Simulation summary

| compound | system | method | remark | energy of dissociation at 0 K [eV] |
|---|---|---|---|---|
| gas-phase dissociation SiMe3(acac)⁺ (in loosely held pieces) → SiMe2(acac)⁺ + CH3 | acac: acetylacetonato | ωB97M-V//ωB97X-D3(BJ) | not checked against measurements | 0.07 |
| gas-phase dissociation Mg(EtCp)⁺ → Mg⁺ + EtCp | - | ωB97M-V//ωB97X-D3(BJ) | not checked against measurements | 3.02 |
| gas-phase dissociation SiPh(OMe)2⁺ → Si(OMe)2⁺ + Ph | - | ωB97M-V//ωB97X-D3(BJ) | not checked against measurements | 5.04 |
| the gas-phase dissociation RhCp(CO)2⁺ → Rh(CO)2 + Cp⁺ | - | ωB97M-V//ωB97X-D3(BJ) | not checked against measurements | 4.77 |
| unimolecular decomposition C2F3Cl⁻ → F + CF2CCl⁻ in vacuum | parent molecule: chlorotrifluoroethylene | ωB97M-V//ωB97X-D3(BJ) | not checked against measurements | 2.83 |
| gas-phase dissociation GaMe2⁺ → GaMe + CH3⁺ | - | ωB97M-V//ωB97X-D3(BJ) | not checked against measurements | 5.22 |
| unimolecular decomposition IrF2(NH2)⁻ → F + IrF(NH2)⁻ in vacuum | - | ωB97M-V//ωB97X-D3(BJ) | not checked against measurements | 3.97 |
| the gas-phase dissociation AsOI⁺ → AsI⁺ + O | - | ωB97M-V//ωB97X-D3(BJ) | not checked against measurements | 3.90 |
| gas-phase reaction GaS⁻ → Ga⁻ + S | - | ωB97M-V//ωB97X-D3(BJ) | not checked against measurements; an atom's spin-orbit lowering may be too small | 6.06 |
| W⁺ formation from W(NH2)⁺ via NH2 loss in the gas phase | - | ωB97M-V//ωB97X-D3(BJ) | not checked against measurements | 4.56 |
| the gas-phase dissociation CH2FCF3⁻ (much stretched) → CF3CHF + H⁻ | parent molecule: 1,1,1,2-tetrafluoroethane | ωB97M-V//ωB97X-D3(BJ) | not checked against measurements; the ion is at best metastable | 2.96 |
| reaction HfCl(NH2)⁺(g) → Hf(NH2)⁺(g) + Cl(g) | - | ωB97M-V//ωB97X-D3(BJ) | not checked against measurements; spin-contaminated | 4.47 |
| gas-phase reaction SF4⁻ → SF3 + F⁻ | - | ωB97M-V//ωB97X-D3(BJ) | not checked against measurements | 2.22 |
| reaction PdCl2⁺(g) → PdCl⁺(g) + Cl(g) | - | ωB97M-V//ωB97X-D3(BJ) | not checked against measurements | 1.27 |
| gas-phase dissociation MeSO3H⁺ → CH2SO2OH⁺ (as loosely held pieces) + H | parent molecule: methanesulfonic acid | ωB97M-V//ωB97X-D3(BJ) | not checked against measurements; DFT may falsely share the charge between the ion's pieces | 0.27 |
| gas-phase dissociation GaMeBr⁻ → GaMe + Br⁻ | - | ωB97M-V//ωB97X-D3(BJ) | not checked against measurements | 1.02 |
| gas-phase dissociation Mo(cod)(CO)3⁺ → Mo(CO)3 + cod⁺ | cod: 1,5-cyclooctadiene | ωB97M-V//ωB97X-D3(BJ) | not checked against measurements; far from the other functionals | 4.25 |
| gas-phase dissociation Mg(NH2)(NEtMe)⁻ → Mg(NH2) + NEtMe⁻ | - | ωB97M-V//ωB97X-D3(BJ) | not checked against measurements | 2.57 |
| gas-phase fragmentation [Ni(C2H4)(CO)]⁺ → [Ni(CO)]⁺ + C2H4 | - | ωB97M-V//ωB97X-D3(BJ) | not checked against measurements; unsure, as CCSD(T) disagrees; the double hybrid and the other functionals disagree | 1.94 |
| dissociation of gaseous Os(OH)3⁻ into Os(OH)2⁻ and OH | - | ωB97M-V//ωB97X-D3(BJ) | not checked against measurements; a ground state's spin is unsure | 3.07 |
| gas-phase dissociation BCl(OMe)⁻ → B(OMe) + Cl⁻ | - | ωB97M-V//ωB97X-D3(BJ) | not checked against measurements | 0.45 |
| gas-phase dissociation AlCl2(OEt)⁻ → AlCl(OEt)⁻ + Cl | - | ωB97M-V//ωB97X-D3(BJ) | not checked against measurements | 3.85 |
| the gas-phase dissociation GeOF⁻ → GeF + O⁻ | - | ωB97M-V//ωB97X-D3(BJ) | not checked against measurements | 5.79 |
| the gas-phase dissociation W(tBu)F5⁻ → WF5 + tBu⁻ | - | ωB97M-V//ωB97X-D3(BJ) | not checked against measurements | 4.70 |